With HSE06+SOC, we obtain for electrons in Lu3TaO7 (P-1) a Seebeck coefficient S at T = 900 K and doping concentration 1e+18 cm⁻³ of -753 μV K⁻¹, a Seebeck coefficient S at T = 900 K and doping concentration 1e+19 cm⁻³ of -555 μV K⁻¹, a Seebeck coefficient S at T = 900 K and doping concentration 1e+20 cm⁻³ of -357 μV K⁻¹ and a Seebeck coefficient S at T = 900 K and doping concentration 1e+21 cm⁻³ of -166 μV K⁻¹.
Calculations on mobile electrons in MgTiRhAl (F-43m, cubic) with HSE06+SOC yield a Seebeck coefficient S at T = 900 K and doping concentration 1e+18 cm⁻³ of -277 μV K⁻¹, a Seebeck coefficient S at T = 900 K and doping concentration 1e+19 cm⁻³ of -550 μV K⁻¹, a Seebeck coefficient S at T = 900 K and doping concentration 1e+20 cm⁻³ of -368 μV K⁻¹ and a Seebeck coefficient S at T = 900 K and doping concentration 1e+21 cm⁻³ of -182 μV K⁻¹.
With HSE06+SOC, we obtain for p-type carriers in ordered BeSe0.5S0.5 (I-42d, tetragonal) a Seebeck coefficient S at T = 900 K and doping concentration 1e+18 cm⁻³ of 695 μV K⁻¹, a Seebeck coefficient S at T = 900 K and doping concentration 1e+19 cm⁻³ of 498 μV K⁻¹, a Seebeck coefficient S at T = 900 K and doping concentration 1e+20 cm⁻³ of 305 μV K⁻¹ and a Seebeck coefficient S at T = 900 K and doping concentration 1e+21 cm⁻³ of 143 μV K⁻¹.
With HSE06, we obtain for p-type carriers in thulium pyrosilicate (Tm2Si2O7) (C2/m, monoclinic) a Seebeck coefficient S at T = 900 K and doping concentration 1e+18 cm⁻³ of 844 μV K⁻¹, a Seebeck coefficient S at T = 900 K and doping concentration 1e+19 cm⁻³ of 646 μV K⁻¹, a Seebeck coefficient S at T = 900 K and doping concentration 1e+20 cm⁻³ of 448 μV K⁻¹ and a Seebeck coefficient S at T = 900 K and doping concentration 1e+21 cm⁻³ of 253 μV K⁻¹.
Calculations on mobile electrons in Ca2Ti3O8 (C2/m, monoclinic) with r²SCAN+SOC yield a Seebeck coefficient S at T = 900 K and doping concentration 1e+18 cm⁻³ of -809 μV K⁻¹, a Seebeck coefficient S at T = 900 K and doping concentration 1e+19 cm⁻³ of -610 μV K⁻¹, a Seebeck coefficient S at T = 900 K and doping concentration 1e+20 cm⁻³ of -412 μV K⁻¹ and a Seebeck coefficient S at T = 900 K and doping concentration 1e+21 cm⁻³ of -217 μV K⁻¹.
With r²SCAN+SOC, we obtain for p-type carriers in Ba(C2H2O4)(C2O4)·2H2O (C2/c, monoclinic) (remark: The holes are so heavy that they may hop rather than move in bands, which the calculation assumes) a Seebeck coefficient S at T = 900 K and doping concentration 1e+18 cm⁻³ of 812 μV K⁻¹, a Seebeck coefficient S at T = 900 K and doping concentration 1e+19 cm⁻³ of 614 μV K⁻¹, a Seebeck coefficient S at T = 900 K and doping concentration 1e+20 cm⁻³ of 415 μV K⁻¹ and a Seebeck coefficient S at T = 900 K and doping concentration 1e+21 cm⁻³ of 212 μV K⁻¹.
Calculations on mobile electrons in Mg6Bi2PN (Fm-3m, cubic) with r²SCAN+SOC (remark: The undoped crystal's own electrons and holes change the coefficient by 10 μV/K or more up to 10¹⁸ per cm³ at 900 K, and the second set's often at heavier doping and lower temperature too. Those values hang on the gap, and on giving electrons and holes the same relaxation time. r2SCAN usually makes a gap too narrow. HSE06 gives these bands a gap of 0.61 eV) yield a Seebeck coefficient S at T = 900 K and doping concentration 1e+18 cm⁻³ of -290 μV K⁻¹, a Seebeck coefficient S at T = 900 K and doping concentration 1e+19 cm⁻³ of -370 μV K⁻¹ and a Seebeck coefficient S at T = 900 K and doping concentration 1e+20 cm⁻³ of -201 μV K⁻¹.
With r²SCAN+SOC, we obtain for mobile electrons in rock-salt yttrium mononitride (remark: The undoped crystal's own electrons and holes change the coefficient by 10 μV/K or more up to 10¹⁸ per cm³ at 600 K and up to 10¹⁹ at 900 K, and the second set's often at heavier doping and lower temperature too. Those values hang on the gap, and on giving electrons and holes the same relaxation time. r2SCAN usually makes a gap too narrow. HSE06 gives these bands a gap of 1.07 eV) a Seebeck coefficient S at T = 900 K and doping concentration 1e+18 cm⁻³ of -219 μV K⁻¹, a Seebeck coefficient S at T = 900 K and doping concentration 1e+19 cm⁻³ of -345 μV K⁻¹, a Seebeck coefficient S at T = 900 K and doping concentration 1e+20 cm⁻³ of -198 μV K⁻¹ and a Seebeck coefficient S at T = 900 K and doping concentration 1e+21 cm⁻³ of -66 μV K⁻¹.